{"compound": "a-InGaZnO₄ (cooling rate 270 K/ps)", "system": "O atom (bonded to 2 In and 2 Zn; 3.25 Å from the defect) at interstitial H (charge -1; as H on metal; nearest metals Ga at 1.6 Å, Ga at 2.0 Å, In at 2.6 Å, Zn at 3.5 Å and Zn at 3.5 Å)", "method": "LAK on r2SCAN geometries", "remark": "such values missed their lab check; a learned potential made the glass; usually not the lowest form at this charge; the sign means little, as η is near 1", "quadrupole coupling C_Q of ¹⁷O [MHz]": -3.19}